First-principles data

formula, space group, method, result, experiment
Sr3PbS4, Pmmm, r2SCAN+rVV10, electron effective mass along [010] 0.099 m_e; effective mass of electrons along the crystallographic a axis 2.2 m_e; electron effective mass along the c axis 5.3 m_e, -
MgRhIn2, Cmcm, r2SCAN meta-GGA, N(EF) 0.35 per eV per atom, -
C20H5F5, P-1, r2SCAN+rVV10 shifted to the HSE06 gap, RI (long-wavelength limit) 2.35; optical permittivity ε_opt 5.53; Δn (long-wavelength limit) 1.887; direct absorption onset at α = 1 μm⁻¹ 2.55 eV; theoretical absorption onset relative to the band gap 0.01 eV; direct absorption onset at α = 10 μm⁻¹ 2.60 eV, -
ScCo2AlC, Cmcm, r2SCAN meta-GGA, number of electrons in occupied 3d states per Sc atom 1.8; centroid of the occupied Sc 3d PDOS (EF = 0) -2.49 eV; number of electrons in occupied 3d states per Co atom 7.9; centroid of the occupied Co 3d PDOS (EF = 0) -2.05 eV; number of electrons in occupied 3p states per Al atom 2.4; centroid of the occupied Al 3p PDOS (EF = 0) -3.00 eV, -
USiPO, Pmc2_1, r2SCAN meta-GGA, formation energy relative to the convex hull 436 meV per atom; cohesive energy of the solid 5.46 eV atom⁻¹; theoretical density 6.74 g/cm3; ΔEf with SOC -1.355 eV atom⁻¹, -
Ca3Ce2TiAs6, C2/m, r2SCAN meta-GGA, principal component of the electric field gradient at the titanium site -0.176 ×10²¹ V/m²; electric field gradient asymmetry η at the titanium nucleus 0.61; Ti NQCC (absolute value) 1.05 MHz; max. NQR freq. (Ti) 0.216 MHz, -
Pt2TaGa, P6_3/mmc, r2SCAN meta-GGA, ωp 2.79 eV; rms band velocity at the Fermi level 2.78 ×10⁵ m/s; ρλ 22.5 ×10⁻¹⁶ Ω m²; lowest free-carrier plasma energy 2.35 eV; plasma frequency along the direction where it is highest 2.99 eV; resistivity × MFP along the best axis 22.1 ×10⁻¹⁶ Ω m², -
AgSnNb2S4, P-3m1, r2SCAN meta-GGA, absorption cross section per unit volume of a small sphere in water from 400 to 700 nm 13 μm²/μm³; absorption cross section per unit volume of a small sphere in water from 700 to 1350 nm 6.8 μm²/μm³, -
InHfS2, R-3m, r2SCAN meta-GGA, Hf NQCC (absolute value) 471 MHz; max. NQR freq. (Hf) 101 MHz; principal component of the electric field gradient at the sulfur site 2.28 ×10²¹ V/m²; electric field gradient asymmetry η at the sulfur nucleus 0.00; S NQCC (absolute value) 3.83 MHz; max. NQR freq. (S) 1.92 MHz, -
cotunnite-type PbF2, -, r2SCAN shifted to the HSE06 gap + spin-orbit coupling, RI (long-wavelength limit) 1.89; optical permittivity ε_opt 3.59; n(589 nm) 1.94; Δn (long-wavelength limit) 0.017; 589 nm birefringence 0.019; Abbe value 30, "refractive index = 1.847 (at 589 nm, 9-coordinate polymorph); PbF2 (phase not stated): electronic permittivity = 3.08"
MgSn, R-3m, r2SCAN meta-GGA, unscreened Drude ħω_p 7.76 eV; lowest bare plasma energy over all polarisations 2.78 eV; first (lowest) plasmon energy 12.88 eV; onset of interband transitions 0.38 eV; opaque-surface solar absorptance α_sol 30 %; visible light transmittance of a 10 nm film 13 %, -
RbNbOBr2Cl2, C2, r2SCAN+rVV10, formation energy from the elements -1.9 eV atom⁻¹, -
Sr2CaPd4Zn3, P-4m2, r2SCAN meta-GGA, Re(ε) at 633 nm -8.6; imaginary dielectric function ε2(633 nm) 12, -
Rb2Na3IO6, C2/m, HSE06 hybrid DFT, theoretical direct band gap 4.12 eV; theoretical Eg^SOC 3.97 eV; theoretical minimum direct band gap with spin-orbit coupling 4.12 eV, -
CsKAuH3, P6_3/mmc, r2SCAN meta-GGA, energy separation between the two highest valence bands 0.06 eV, -
Rb2SrU2O7, I4/mmm, r2SCAN+U, theoretical direct band gap 2.48 eV; theoretical Eg^SOC 2.03 eV, -
AsTe2, P21, r2SCAN+rVV10 shifted to the HSE06 gap, theoretical absorption onset relative to the band gap 0.11 eV; direct absorption onset at α = 10 μm⁻¹ 1.53 eV; direct contribution to the absorption coefficient at 589 nm 37 per μm; limiting efficiency of a 0.5-micrometre-thick solar cell based on the direct absorption spectrum 10.4 %, -
CsMgAsO4, R-3, r2SCAN shifted to the HSE06 gap, direct absorption onset at α = 1 μm⁻¹ 6.05 eV; theoretical absorption onset relative to the band gap 0.42 eV; direct absorption onset at α = 10 μm⁻¹ 6.64 eV; direct contribution to the absorption coefficient at 589 nm 0.00 per μm; limiting efficiency of a 0.5-micrometre-thick solar cell based on the direct absorption spectrum 0.0 %, -
NbPd6Cu5, Cmmm, r2SCAN meta-GGA, unscreened Drude ħω_p 4.04 eV; lowest bare plasma energy over all polarisations 3.15 eV; localised surface plasmon Q factor (−ε1/ε2) for 633 nm light 0.12; opaque-surface solar absorptance α_sol 36 %; visible light transmittance of a 10 nm film 13 %; hyperbolic window width 0.00 eV, -
Cs2Sr2SbP, P4mm, r2SCAN+rVV10, theoretical direct band gap 1.74 eV; theoretical Eg^SOC 1.64 eV, -
PdPtTe3, R-3m, r2SCAN+rVV10, Pd–Te nearest-neighbor distance 2.62 angstrom; Pt–Te nearest-neighbor distance 2.69 angstrom, -
Cs2Th(NO3)6, P2_1/c, r2SCAN meta-GGA, principal component of the electric field gradient at the cesium site 2.96 ×10²¹ V/m²; electric field gradient asymmetry η at the cesium nucleus 0.82; Cs NQCC (absolute value) 0.245 MHz; max. NQR freq. (Cs) 0.049 MHz; principal component of the electric field gradient at the thorium site 8.52 ×10²¹ V/m²; electric field gradient asymmetry η at the thorium nucleus 0.62, -
MnTaO5, Pnma, r2SCAN+U, Mn–O nearest-neighbor distance 1.66 angstrom; Ta–O nearest-neighbor distance 1.90 angstrom, -
Zr2MoIr, P4/mmm, r2SCAN meta-GGA, interband imaginary permittivity ε″ at 0.5 eV 94; interband imaginary permittivity ε″ at 0.75 eV 47; interband imaginary permittivity ε″ at 1 eV 30; interband imaginary permittivity ε″ at 1.25 eV 26; interband imaginary permittivity ε″ at 1.5 eV 25; interband imaginary permittivity ε″ at 2 eV 23, -
K2VCl4F2, C2/m, r2SCAN+U+rVV10, average K Bader charge 0.88 e; average V Bader charge 2.14 e; average Cl Bader charge -0.65 e; average F Bader charge -0.65 e, -
Ta4BC, P2/m, r2SCAN meta-GGA, N(EF) 0.51 per eV per atom, -
Sr3RhTi2O9, P-3m1, r2SCAN meta-GGA, shear modulus 105 GPa; Young's modulus 266 GPa; transverse contraction ratio 0.27; theoretical density 5.61 g/cm3; hydrostatic bulk modulus 189 GPa; universal anisotropy factor AU 0.00, -
Tb4Zn5Ge6, Cmc21, r2SCAN meta-GGA, formation energy from the elements -0.6 eV atom⁻¹, -
BaAgGaSn2, I-4m2, r2SCAN meta-GGA, principal component of the electric field gradient at the gallium site -5.60 ×10²¹ V/m²; electric field gradient asymmetry η at the gallium nucleus 0.00; Ga NQCC (absolute value) 23.1 MHz; max. NQR freq. (Ga) 11.6 MHz; principal component of the electric field gradient at the tin site -12.9 ×10²¹ V/m²; electric field gradient asymmetry η at the tin nucleus 0.05, -
Zn4GaAl, Pmmm, r2SCAN meta-GGA, N(EF) 0.27 per eV per atom, -
PbYAgF6, P-31c, r2SCAN shifted to the HSE06 gap, RI at 589 nm (polarization ⊥ c) 1.60; c-axis refractive index at 589 nm 1.59, -
Ta2NbRu3, P4/mmm, r2SCAN meta-GGA, principal component of the electric field gradient at the tantalum site 7.01 ×10²¹ V/m²; electric field gradient asymmetry η at the tantalum nucleus 0.00; Ta NQCC (absolute value) 537 MHz; max. NQR freq. (Ta) 115 MHz; principal component of the electric field gradient at the niobium site -1.59 ×10²¹ V/m²; electric field gradient asymmetry η at the niobium nucleus 0.00, -